DFT results

According to PET-OMat-S (machine-learned potential), a neutral silver self-interstitial (Ag$_\text{i}$) in AgBiOSe (P4/nmm) (vs. pure elements, 32 atoms/cell) has a formation energy of 1.28 eV.